Within TASK on r2SCAN geometries, GaSb (F-43m) with Si on 6.25% of the Sb sites (1.1×10²¹ cm⁻³) (periodic array of neutral dopants, at the undoped r2SCAN+rVV10 lattice, no spin-orbit coupling) (remark: not checked against measurements) is found to have a number of free holes per dopant atom of 1.

Within HSE06 on r2SCAN+rVV10 geometries, γ-InSe (R3m) with Cd on 3.12% of the In sites (5.3×10²⁰ cm⁻³) (bulk layered crystal, periodic array of neutral dopants, site beside 3 Se and 1 In (in its layer's lower half, along z), at the undoped r2SCAN+rVV10 lattice, site symmetry 3m, no spin-orbit coupling) (remark: not checked against measurements; another form is close in energy, and other methods may prefer it) is found to have a number of free holes per dopant atom of 1.

Within r²SCAN, Be-doped InSb (F-43m, 4.5×10²⁰ cm⁻³, 3.12% of In sites substituted) (neutral dopant repeated periodically, cell clamped at the dopant-free r2SCAN+rVV10 lattice, SO coupling ignored) (remark: not checked against measurements) is found to have a number of free holes per dopant atom of 1.

Within HSE06 on r2SCAN geometries, Cd-doped AlP (F-43m, 7.6×10²⁰ cm⁻³, 3.12% of Al sites substituted) (periodically doped with neutral impurities, r2SCAN cell parameters from before doping, excluding SOC) (remark: not checked against measurements; one dopant per cell can't show mixed charge states) is found to have a number of free holes per dopant atom of 1.